DFT results

Calculations on a Zr atom (bonded to 6 O at 2.03 to 2.22 Å; 3.3 Å from the defect's centre; 3.7 Å into the amorphous ZrO2 from the interface) at an O vacancy (charge -2; 4.2 Å into the amorphous ZrO2 from the interface) in a stack of a-ZrO₂/a-Al₂O₃ stack with PBEsol ΔSCF on HSE06 geometries (remark: atoms' shifts narrowly missed their lab check; one small model of the interface) yield a core-level Zr 3d binding-energy shift (relative to the same atom without the defect) of -1.56 eV, an initial-state part of the Zr 3d shift (relative to the same atom without the defect) of -0.75 eV and a final-state (screening) part of the Zr 3d shift (relative to the same atom without the defect) of -0.81 eV.

Calculations on Al on In's site next to Zr on In's site in bixbyite In2O3 [Ia-3] (charge +1, on the In site with 6 O at 2.18 Å and the In site with 6 O at 2.13 to 2.23 Å, atom: Zr with 6 O at 2.07 to 2.21 Å, part of the defect) with PBEsol ΔSCF on r2SCAN geometries (remark: such values missed their lab check, which had only other elements) yield a core-level Zr 3d binding-energy shift (relative to Zr on In's site at charge +1) of -0.01 eV.